1. phenacite-type Ge<sub>3</sub>N<sub>4</sub>: GGA-PBEsol lowest optical phonon frequency at Γ (imaginary shown as negative) 104.9 cm⁻¹, ε<sub>∞</sub> (isotropic average) 5.182
2. ZrWO<sub>5</sub> (Pmc2<sub>1</sub>), lattice fixed to that of TiWO<sub>5</sub>: PBE+U calculated band gap 1.1 eV